MoRu3 (space group P63/mmc) by r²SCAN => formation energy -0.05 eV/atom
EuHfSi2O7 (space group C2) by HSE => computed least direct gap 2.72 eV, computed band gap with spin-orbit coupling 2.46 eV
Co3Si (space group I4/mcm) by r²SCAN => states at the Fermi level 0.75 per eV per atom
AuYSrSe₂S (space group Cmcm) by r²SCAN => volume 24.4 Å³/atom
Co₂KO₄ (space group Pmmn) by r²SCAN+U => formation energy -1.34 eV/atom
PdRh₃Ca₂Ge₄ (space group P4̄m2) by r²SCAN => absorption of a small sphere in water (400 to 700 nm) 29 μm²/μm³, absorption of a small sphere in water (700 to 1350 nm) 4.3 μm²/μm³
Zr2Fe2Rh2GaAl (space group P-4m2) by r²SCAN + SOC => magnetic anisotropy constant -0.64 MJ/m³, magnetic anisotropy energy -0.24 meV per magnetic atom
Ti₂AlO₄ (space group I4̄) by r²SCAN+U => electron density of states mass 3.0 m_e, effective density of conduction states at 300 K 1.3e+20 per cm³, distance to the next conduction band of its spin 0.09 eV, hole mass 11 m_e, hole density of states mass 16 m_e, effective density of valence states at 300 K 1.7e+21 per cm³